Calculated properties

With r2SCAN+rVV10//rev-vdW-DF2, we obtain for SiH3CH3 on CH2CHCH2-precovered (2.9 nm⁻²) Ni-terminated δ-Ni2Si(100), b<a<c (A = 1.05 nm²) (remark: the same calculation in rev-vdW-DF2 missed its lab check on clean surfaces; the layer rearranges into a higher form than its reference, and a lower one may exist) an adsorption energy (negative if bound) of -1.51 eV. Calculations on an In atom (neighbours O at 2.02, 2.06, 2.12 and 2.13 Å; H at 2.06 Å; nearest metal Zn at 3.27 Å; 2.06 Å from the defect) at an O vacancy holding one H (charge 0; as H on metal; the missing O was bonded to 1 In, 1 Ga and 1 Zn; nearest metals Ga at 1.3 Å, Zn at 2.2 Å, In at 2.3 Å, In at 3.1 Å and Ga at 3.5 Å) in amorphous InGaZnO4 (cooled at 270 K/ps) with LAK on r2SCAN geometries (remark: not checked against measurements; a learned potential made the glass; it may ionize in a larger cell; the isotropic part lacks core polarization; this form is never the stable one in HSE06) yield an isotropic ¹¹⁵In hyperfine coupling of 252 MHz, a principal ¹¹⁵In hyperfine value (smallest in size) of 236 MHz, a principal ¹¹⁵In hyperfine value (middle in size) of 237 MHz and a principal ¹¹⁵In hyperfine value (largest in size) of 283 MHz. With HSE06 on r2SCAN geometries, we obtain for an In atom (bonded to 5 O; to 6 O without the defect; 2.52 Å from the defect) at an O vacancy (charge +2; the missing O was bonded to 3 In and 1 Ga; nearest metals In at 2.2 Å, Ga at 2.2 Å, In at 2.3 Å, In at 2.5 Å and In at 3.3 Å) in amorphous indium gallium oxide with an atomic In:Ga ratio of 3:1 (remark: such values missed their lab check, which had only other elements; a learned potential made the glass; the structure isn't a minimum in HSE06) a quadrupole coupling C_Q of ¹¹⁵In of 345 MHz. Calculations on GaSb (No. 216) (uniaxial tension along [111] superimposed on a constant hydrostatic pressure of 4 GPa, other stress components relaxed, stress and strain relative to the hydrostatic state) with r2SCAN yield a distance between the Ga-Sb neighbours that the load stretches most (at 0% tensile strain) of 2.600 Å, a distance between the Ga-Sb neighbours that the load stretches most (at 1% tensile strain) of 2.613 Å, a distance between the Ga-Sb neighbours that the load stretches most (at 2.5% tensile strain) of 2.632 Å, a distance between the Ga-Sb neighbours that the load stretches most (at 5% tensile strain) of 2.671 Å, a distance between the Ga-Sb neighbours that the load stretches most (at 7.5% tensile strain) of 2.716 Å and a distance between the Ga-Sb neighbours that the load stretches most (at 10% tensile strain) of 2.765 Å. Calculations on a substitutional carbon impurity at the oxygen site neighboring a substitutional niobium impurity at the zirconium site (C_O–Nb_Zr) in baddeleyite (ZrO2) (charge 0, spin 1/2, on the O site with 4 Zr at a mean 2.21 Å, about C1 symmetry, nucleus: Zr with 6 O at 2.04 to 2.29 Å and 1 C at 2.38 Å, 2.38 Å from the atom with the most spin) with HSE06 (remark: hardly checked against measurements for such a metal; this charge is never the stable one; the isotropic part is numerically unsure by about 3 MHz; the isotropic part lacks core polarization) yield a principal ⁹¹Zr hyperfine value (smallest in size) of -36.9 MHz, a principal ⁹¹Zr hyperfine value (middle in size) of -39.4 MHz and a principal ⁹¹Zr hyperfine value (largest in size) of -77.4 MHz. Calculations on gaseous InEt(hmds) (name: (bis(trimethylsilyl)amido)(ethyl)indium) with G0W0@ωB97X-D3(BJ)//ωB97X-D3(BJ) (remark: not checked against measurements) yield a binding energy of occupied level 7 (counted from the highest, with levels of like energy grouped) of 10.9 eV, a binding energy of occupied level 8 (counted from the highest, with levels of like energy grouped) of 11.2 eV, a binding energy of occupied level 9 (counted from the highest, with levels of like energy grouped) of 11.5 eV, a binding energy of occupied level 10 (counted from the highest, with levels of like energy grouped) of 12.3 eV, a binding energy of occupied level 11 (counted from the highest, with levels of like energy grouped) of 12.5 eV and a binding energy of occupied level 12 (counted from the highest, with levels of like energy grouped) of 13.0 eV. Calculations on a Cl atom (bonded to Ti of the surface; one of 2 alike) of reacted SOCl2 (split into S (on Si and Ti), O (on Si and Ti) and 2 × Cl (on Ti)) on bare (001) surface of C54-TiSi2 (adsorbed at a surface density of 0.64 × 10¹⁴ per cm²) with PBEsol ΔSCF on r2SCAN+rVV10 geometries (remark: its lab check passed, but had no case like this; the thin slab distorts; the surface is metastable, as it has a lower form; other products may be lower) yield a core-level Cl 2p3/2 binding energy (from the Fermi level, calibrated to one measured line) of 198.02 eV. Calculations on an H atom (neighbours Ga at 1.60 Å (which has 3 O), Ga at 1.97 Å (5 O); nearest O at 2.47 and 2.49 Å) at an O vacancy with one H 2.1 Å away (charge -1; as H on metal; the missing O was bonded to 3 Ga; the metals nearest to the vacant site are Ga at 1.7 Å, In at 1.7 Å, Ga at 2.7 Å, Ga at 3.3 Å and Ga at 3.4 Å) in amorphous indium gallium oxide with an atomic In:Ga ratio of 1:1 with LAK on r2SCAN geometries (remark: such values missed their lab check, which had only other elements; a learned potential made the glass; metals trap two of the electrons, and in HSE06 such forms are almost never as stable as charge +1; includes a lasting rearrangement of the glass) yield a quadrupole coupling C_Q of ²H of 0.080 MHz and a field-gradient asymmetry η of 0.17. With LAK on r2SCAN geometries, we obtain for an In atom (bonded to 5 O and 1 H; to 6 O without the defect; 2.18 Å from the defect) at interstitial H (charge -1; as H on metal; nearest metals Zn at 1.7 Å, In at 1.9 Å, In at 2.2 Å, In at 2.8 Å and In at 3.2 Å) in amorphous InGaZnO_x (In/Ga/Zn molar ratio 3/1/2) (remark: such values missed their lab check, which had only other elements; a learned potential made the glass; usually not the lowest form at this charge) a quadrupole coupling C_Q of ¹¹⁵In of 293 MHz. With r2SCAN ΔSCF on r2SCAN+rVV10 geometries, we obtain for an O atom (bonded to C, and to Ru of the surface; one of 3 alike) of intact adsorbed Cr(CO)6 on Ru(0001), with a quarter layer of O in hcp hollows (2×2) (coverage 0.99 per nm²) (remark: not checked against measurements; at best metastable, as a reacted form is lower) a core-level O 1s binding-energy shift (relative to O bonded to C in gaseous Cr(CO)6, after adding the adsorbate-free surface's work function) of -3.61 eV, an initial-state part of the O 1s shift (relative to O bonded to C in gaseous Cr(CO)6, after adding the adsorbate-free surface's work function) of -0.57 eV and a final-state (screening) part of the O 1s shift (relative to O bonded to C in gaseous Cr(CO)6, after adding the adsorbate-free surface's work function) of -3.04 eV. Calculations on a C atom (in C5H5F3O2; bonded to 3 F and C) of reacted trifluoroacetylacetone (enol) (turned into C6H8F3O2 (with CH3 from the slab, on Si)) on trimethylsilylated α-cristobalite SiO2(101) (2.4 OSiMe3/nm², 2.4 OH/nm²) (adsorbed at a surface density of 0.61 × 10¹⁴ per cm²) with PBEsol ΔSCF on r2SCAN+rVV10 geometries (remark: its lab check passed, but had no case like this; one of several forms of this termination; other products may be lower) yield a core-level C 1s binding energy (from the vacuum level of the adsorbate-free surface, calibrated to one measured line) of 296.49 eV. With B3LYP-D4/C-PCM, we obtain for hydrolytic Si-O bond scission of SiF3-OPO(OH)2 (PSG cluster) in water, assisted by H3PO4 (microsolvated by 3 extra waters, 1 mol/L etchant, associative route) (remark: this method missed its lab check) a Gibbs energy rise at 25 °C (between the two points that set ωB97M-V's barrier) of 27.5 kJ/mol. With LC-ωPBE-D3(BJ)/SMD//B3LYP-D4, we obtain for the SiF2–NH linkage (Si–N) in the cyclic silicon nitride cluster SiF2NH(SiH2NH) cleaved by HF together with H3O⁺ in aqueous solution (associative reaction path, 1 M etchant as a preformed complex, 3 added explicit waters) (remark: this method missed its lab check; in ωB97M-V/SMD it lies below a neighboring minimum, so is no barrier from that side; a structure keeps a stray imaginary mode) a Gibbs energy of the second transition state relative to the separated reactants (Si-N breaks, 25 °C) of -77.0 kJ/mol. Calculations on gallium vacancy in the vicinity of the interface between a pseudomorphic Al0.5Ga0.5N layer and GaN(0001) (1.0 Å inside Al0.5Ga0.5N, measured from interface 2 with the N-polar (000-1) face of GaN, bonded to 4 N) with HISS (remark: one site in one model; the same calculation in HSE06 missed its lab check) yield a transition level above valence band of GaN (0/-1) of 1.53 eV, a transition level above valence band of GaN (-1/-2) of 2.14 eV and a transition level above valence band of GaN (-2/-3) of 2.53 eV. With r2SCAN, we obtain for Zn migration by the vacancy mechanism in RuSi (Pm-3m) (on Ru's site, paired with a vacancy of Ru, rich limits set by the pure elements or spontaneous vacancies, ignoring other compounds) (remark: this method missed its lab check; an upper bound; diffusion in real samples may be far faster) an activation energy of diffusion with equilibrium vacancies (Ru-rich) of 4.54 eV and an activation energy of diffusion with equilibrium vacancies (Si-rich) of 4.27 eV. Calculations on a Zn atom (bonded to 4 O at 1.96 to 2.07 Å) in amorphous gallium zinc oxide with an atomic Ga:Zn ratio of 1:2 (no defects, quench #7) with LAK on r2SCAN geometries (remark: such values missed their lab check; a learned potential made the glass) yield a quadrupole coupling C_Q of ⁶⁷Zn of 20.8 MHz. With LC-ωPBE-D3(BJ)/SMD//B3LYP-D4, we obtain for the aqueous cleavage of the Hf-O bond of Hf(OH)3-OAl(OH)2(H2O) (a cluster model of doped or mixed HfO2) by H3PO4 (extra explicit waters: 3, etchant: 1 M, path: new group binds to the metal first) (remark: this method missed its lab check; includes the metal's uptake of water; the metal may hold too few waters; forms with a further bridge, which can be much lower, were left out) a Gibbs energy of the reactant complex relative to the separated reactants (25 °C) of -93.9 kJ/mol, a Gibbs energy of the first transition state relative to the separated reactants (Hf-O forms, 25 °C) of -66.0 kJ/mol, a Gibbs energy of the intermediate relative to the separated reactants (with the bond whole and a new group other than water on the metal, 25 °C) of -123.4 kJ/mol, a Gibbs energy of the second transition state relative to the separated reactants (Hf-O breaks, 25 °C) of -82.1 kJ/mol and a Gibbs energy of the product complex relative to the separated reactants (25 °C) of -122.7 kJ/mol. Calculations on a substitutional potassium impurity at the cadmium site (K_Cd) in cadmoselite (CdSe) (chemical potentials referenced to the elemental phases) with r2SCAN+rVV10 with HSE06 band edges (remark: not converged with the cell's size; not checked against measurements) yield a formation energy with Fermi level in mid gap of 0.58 eV and a most stable charge with Fermi level in mid gap of -1 e. With rev-vdW-DF2//r2SCAN+rVV10, we obtain for the reaction Co* + 2 Cl* + 2 PEt3(g) → CoCl2(PEt3)2(g) at the added Co atom (originally bonded to 4 Cl) on CoCl2(10-14) surface with one added formula unit of CoCl2 (cell area 1.49 nm²) (remark: not checked against measurements; another spin state is close in energy) an overall reaction energy per atom removed of -1.77 eV. Calculations on interstitial nitrogen neighboring interstitial oxygen (N_i–O_i) in Si (spin magnetic moments of 1 and 0 μB in charge states 0 and -1, respectively) with HSE06 (remark: one charge is never the lowest (negative U); such barriers missed their lab check, and real ones can be far lower) yield a classical capture barrier from the configuration-coordinate curves (electron capture at charge 0) of 0.01 eV, a Marcus capture barrier (electron capture at charge 0) of 0.01 eV and a Marcus capture barrier (hole capture at charge -1) of 0.78 eV. With r2SCAN molecular dynamics, we obtain for the recoil ejection of TiO from the surface of bare TiN(100) modified by 2:1 O-for-N replacement (1.4/nm²) (12.45 eV recoil along the outward surface normal applied to TiO as a unit, bridging ligands included, 4 Ti-N and 4 O-Ti surface bonds, Ti 2.24 Å beneath the topmost atom, 0.71 nm² supercell, T = 0 K, single MD trajectory) a force pulling the TiO back (at 110.07 fs) of 0.85 eV/Å, a force pulling the TiO back (at 145.52 fs) of 0.63 eV/Å and a force pulling the TiO back (at 192.21 fs) of 0.40 eV/Å. With rev-vdW-DF2, we obtain for the elementary step N2H4* → NH2NH* + H* on EtCp-covered Rh(111) (1.9 EtCp nm⁻²) (A = 1.57 nm²) (remark: this method missed its lab check on clean surfaces' barriers; any barrier to entering the layer is left out) an energy of the transition state relative to the gas-phase reactant of -0.30 eV. With optB86b-vdW on r2SCAN geometries, we obtain for Nb on Ni's site in NiAl (Pm-3m) (rich limits set by the pure elements or spontaneous vacancies, ignoring other compounds) (remark: not checked against measurements) a solution energy (Ni-rich, Nb from bulk Nb) of 2.57 eV and a solution energy (Al-rich, Nb from bulk Nb) of 1.51 eV. Calculations on the reaction Hf(CH3O)(MeCp)2* → Hf(CH3O)(MeCp)* + (MeCp)* on Hf/N-terminated HfN(100) with harmonic transition-state theory on r2SCAN+rVV10//rev-vdW-DF2 (remark: the same calculation in rev-vdW-DF2 missed its lab check on barriers; only an estimate, as no saddle converged) yield a log10 of the forward rate constant in s⁻¹ (200 °C) of 12.2, a log10 of the forward rate constant in s⁻¹ (300 °C) of 12.4, a log10 of the forward rate constant in s⁻¹ (400 °C) of 12.6 and a log10 of the backward rate constant in s⁻¹ (300 °C, per site at unit coverages) of 4.8. Calculations on gaseous triplet CuH(SiH3)Cp with ωB97X-D3(BJ) (remark: a species has a lower, rearranged form; a species is a high-lying triplet, not what would really form) yield a dipole moment of 3.84 D. Calculations on the reaction Ir(CH2CHCH2)3(g) → Ir(s) + CH2CCH2(g) + 3 C2H2(g) + 5/2 H2(g) with rev-vdW-DF2 (remark: this method missed its lab check, putting depositions too far uphill) yield an electronic reaction energy of 7.46 eV, a reaction free energy with each gas at 1 bar (200 °C) of 2.66 eV, a reaction free energy with each gas at 1 bar (300 °C) of 1.83 eV and a reaction free energy with each gas at 1 bar (400 °C) of 0.99 eV. With HSE06-D3(BJ)//r2SCAN+rVV10, we obtain for the reaction Al* + 3 F* + H2O(g) → Al vacancy + AlF2(OH)(g) + HF(g) at a top Al atom (originally bonded to 5 F) on 5-coordinate surface site on α-AlF3(01-12) (cell area 1.92 nm²) (remark: r2SCAN+rVV10 missed its lab check on which materials etch) an overall reaction energy per atom removed of 5.66 eV. With r2SCAN+rVV10, we obtain for the removal of one surface atom as NF3(g) on F adsorbed on clean cubic TaN(100), coverage 15.6 nm⁻² (cell area 0.77 nm²) (remark: not checked against measurements; a rebuilt layer, which a real surface needn't reach; an upper bound; its electronic state is in doubt; r2SCAN+rVV10's magnetism here may be an artefact; the slab may be too thin; the starting surface has a lower form) a removal energy (at the easiest site found, with any ligands taken from the surface) of 16.44 eV. With HSE06 ΔSCF, we obtain for a Ga atom (bonded to 3 N at 1.93 to 1.95 Å and 1 O at 1.94 Å; bonded to the added O; 1.6 Å into the Al0.25Ga0.75N from the interface at the N face (000-1) of Al0.25Ga0.75N) at an N dangling bond (backed by two Ga and one Al) with O in place of the N (charge 0; 1.2 Å into the Al0.25Ga0.75N from the interface at the N face (000-1) of Al0.25Ga0.75N) in a stack of Al2O3-on-Al0.25Ga0.75N heterostructure with (0001) substrate orientation (remark: atoms' shifts narrowly missed their lab check; one small model of the interface; the glass has partly ordered) a core-level Ga 2p binding-energy shift (relative to the same atom without the defect) of 0.26 eV. With HSE06, we obtain for oxygen vacancy (V_O) close to the interface between amorphous ZrO2 and amorphous Al2O3 (z = 3.2 Å into a-ZrO2 (z = 0 at interface 1), bonding neighbors: 3 Zr) (remark: one site in one model; shallow levels aren't counted; a lower structure may be missing) a stable charge with the Fermi level at the VBM of amorphous ZrO2 of 2 e and a stable charge with the Fermi level at the CBM of amorphous ZrO2 of 0.00 e. Calculations on silicon on the boron sublattice at the As-core 30° Shockley partial dislocation in BAs (No. 216) (Burgers vector 1/6⟨112⟩, line along ⟨110⟩, glide plane (111), core structure: glide set, with its core atoms paired along the line, one defect per 13.5 Å of line) with r2SCAN (remark: this method missed its lab check in Si; includes the potential of a charged line, which depends on the cell) yield a binding energy to the dislocation (positive if they attract, Fermi level 0.11 eV above the valence band) of 0.38 eV and a binding energy to the dislocation (positive if they attract, Fermi level 0.7 eV above the valence band) of 0.98 eV. With rev-vdW-DF2 with spin-orbit coupling, we obtain for a parallel-aligned van der Waals bilayer of WSi2N4 with an AbBcBbA bottom layer and a BcCaCcB top layer (with -2% biaxial strain applied, stacking notation starts at the bottom, capitals mark anions) (remark: not checked against measurements) a valence band maximum relative to the vacuum above (at K) of -5.418 eV, a share of the valence band maximum on layer 1 from the bottom of 100 %, a share of the valence band maximum on layer 2 from the bottom of 0.00 %, a conduction band minimum relative to the vacuum above (at M) of -3.134 eV, a share of the conduction band minimum on layer 1 from the bottom of 4 % and a share of the conduction band minimum on layer 2 from the bottom of 96 %.